Simulation summary

At the WC level, AlB4N5 in R3m shows an orientationally averaged effective hole mass (harmonic average) of 0.982 mₑ. At the r2SCAN meta-GGA level, Mg4TiSiO8 in P3m1 shows a crystallographic density Dx of 3.299 g cm⁻³, an average nearest-neighbor distance ⟨dNN⟩ of 1.817 Å, an a-axis lattice constant of 5.966 Å, a c-axis length of 4.918 Å and a ⟨d⟩ from the Ti site to its 4 NNs of 1.821 Å. At the PBE+SOC level, a two-dimensional crystal of SbNbC₂ (uniaxial strain εyy = +1.2%, y in-plane and ⊥ shortest lattice vector) (remark: doubtful) shows an IP of 5.75 eV. According to PBE+D4, Cd₅S₃Se₂ in R3m (ε_[0001] = +0.75%, uniaxial) has a CBM effective mass of 0.09 mₑ.